First-principles data

O4 Pb1 Si1 in I-4, No. 82 was studied in HSE06+BSE, where its binding energy of the lowest direct exciton equals 1.572 eV and its energy of the lowest bright exciton equals 2.471 eV.

TiAlC2 in P-6m2 was studied in DFT (PBEsol), where its Drude plasma energy (along c) equals 6.386 eV, its resistivity times mean free path, ρλ (mean over directions) equals 8.982 10⁻¹⁶ Ω m², its resistivity times mean free path, ρλ (in the basal plane) equals 12.08 10⁻¹⁶ Ω m², its resistivity times mean free path, ρλ (along c) equals 5.936 10⁻¹⁶ Ω m², its Poisson's ratio (Hill average) equals 0.351 and its longitudinal speed of sound in a polycrystal equals 8.604 km/s.